Calculated properties

| Compound | Case | Functional | Remark | Adsorption energy relative to that on the clean surface (positive = destabilized) [eV] |
|---|---|---|---|---|
| atomic O coadsorbed with Cp on Ir(211) (Cp preadsorbed at 1.6 per nm²) | supercell area of 1.82 nm² | RPBE//rev-vdW-DF2 | the same calculation in rev-vdW-DF2 missed its lab check on clean surfaces; the clean surface's cell may differ in width | 0.03 |
| N2O adsorbed on PF3-precovered Ru(0001) with 2.9 PF3 per nm² | supercell area of 1.02 nm² | optB88-vdW//rev-vdW-DF2 | the same calculation in rev-vdW-DF2 missed its lab check on clean surfaces; an adsorbed state may be short-lived | 0.05 |